Simulation summary

r2SCAN meta-GGA run on Ti5NbZn6 (No. 71) (remark: doubtful) finished: shear modulus (Hill average) = 65.86 GPa, Young's modulus (Hill average) = 167.4 GPa, Poisson's ratio (Hill average) = 0.271, longitudinal speed of sound in a polycrystal = 5.671 km/s, transverse speed of sound in a polycrystal = 3.179 km/s, elastic Debye temperature = 423.5 K
PET-MAD-S 1.6 (machine-learned potential) run on Ga5Al2N5As2 (Cm) finished: shear modulus (Hill average) = 77.98 GPa, Young's modulus (Hill average) = 197.4 GPa, highest zone-centre vibration of the computed cell = 685.9 cm⁻¹, Poisson's ratio (Hill average) = 0.266, Vickers hardness (empirical estimate) = 11.77 GPa, longitudinal speed of sound in a polycrystal = 6.729 km/s
PET-MAD-S 1.6 (machine-learned potential) run on MgHg4STeSe3 (Pm) finished: shear modulus (Hill average) = 13.54 GPa, Young's modulus (Hill average) = 36.90 GPa, highest zone-centre vibration of the computed cell = 303.9 cm⁻¹, energy of mixing from MgHg4SSe4 and MgHg4STe4 in the R3m structure = 11.00 meV/atom, Poisson's ratio (Hill average) = 0.363, longitudinal speed of sound in a polycrystal = 3.026 km/s
PET-OMAD-S (machine-learned potential) run on TiCu8 (No. 139) finished: shear modulus (Hill average) = 47.60 GPa, Young's modulus (Hill average) = 129.3 GPa, elastic constant C11 = 238.2 GPa, elastic constant C12 = 74.07 GPa, elastic constant C13 = 142.5 GPa, elastic constant C33 = 177.8 GPa
PET-OMAD-S (machine-learned potential) run on Ag2SnGeSi2P6 (No. 1) finished: shear modulus (Hill average) = 33.63 GPa, Young's modulus (Hill average) = 88.62 GPa, highest zone-centre vibration of the computed cell = 491.6 cm⁻¹, energy of mixing from AgGeSiP3 and AgSnSiP3 in the Cm structure = 3.699 meV/atom, Poisson's ratio (Hill average) = 0.317, longitudinal speed of sound in a polycrystal = 5.378 km/s
SevenNet-0 (machine-learned potential) run on MoRh4Pt4 (No. 139) finished: shear modulus (Hill average) = 60.98 GPa, Young's modulus (Hill average) = 168.7 GPa, elastic constant C11 = 340.0 GPa, elastic constant C12 = 154.5 GPa, elastic constant C13 = 221.0 GPa, elastic constant C33 = 292.9 GPa
PET-MAD-S 1.6 (machine-learned potential) run on Y4Rh2Au (R-3m) finished: shear modulus (Hill average) = 18.08 GPa, Young's modulus (Hill average) = 50.23 GPa, elastic constant C11 = 97.36 GPa, elastic constant C12 = 66.51 GPa, elastic constant C13 = 65.74 GPa, elastic constant C33 = 90.35 GPa
PBEsol+D3(BJ) run on RbSrCl3 (No. 127) finished: shear modulus (Hill average) = 9.21 GPa, Young's modulus (Hill average) = 24.86 GPa, elastic constant C11 = 33.72 GPa, elastic constant C12 = 28.04 GPa, elastic constant C13 = 13.57 GPa, elastic constant C33 = 74.93 GPa